Computed values

| formula | symmetry | system | theory | result |
|---|---|---|---|---|
| Na5InS4 | P21/m | (001) surface | r2SCAN | surface energy 0.35 J/m2 |
| trigonal Y₃HgTe₂ | #164 | - | r2SCAN+rVV10 | density 6.98 g/cm³; energy above competing phases 29 meV/atom; cohesive energy 4.37 eV/atom; states at Fermi level 0.40 per eV per atom |
| rhombohedral MgAu | #160 | ISPIN = 1 | r2SCAN | density 10.26 g/cm³; cohesive energy 3.15 eV/atom; states at Fermi level 0.275 per eV per atom |
| trigonal GeSb₄S₇ (101̄3) | #164 | - | r2SCAN+rVV10 | surface energy 0.27 J/m2 |
| tetragonal SnMoO₄ | #109 | - | r2SCAN | magnetic moment 0.33 μB/atom |
| trigonal BaRu₂O₆ (101̄1) | #162 | slab: large | RPBE | adsorption energy of H by RPBE -0.59 eV; adsorption energy of CH3 by RPBE 0.61 eV; adsorption energy of H less that of CH3 by RPBE -1.20 eV |
| hexagonal LuCu₂Ga (0001) | #194 | - | r2SCAN | adsorption energy of H2O by r2SCAN -0.93 eV; adsorption energy of NH3 by r2SCAN -1.08 eV; adsorption energy of H2O less that of NH3 by r2SCAN 0.147 eV |
| trigonal Zn₅Al₇ (011̄3) | #164 | - | r2SCAN | surface energy 0.81 J/m2 |
| orthorhombic DyClF₂ | #63 | - | optB86b-vdW | volume 15.5 Å³/atom |
| triclinic Mn₁₇Fe₁₃O₄₀ | #2 | - | r2SCAN+U | density 4.90 g/cm³; energy above competing phases 11 meV/atom |
| CeSiBO5 | P31 | - | HSE06 | computed least direct gap 4.69 eV |
| hexagonal Rb₂SnSi₃O₉ | #176 | - | the study of doping limits (r2SCAN, against HSE06's band edges) | n-type doping limit below the conduction-band bottom 0.59 eV; p-type doping limit above the valence-band top 0.30 eV |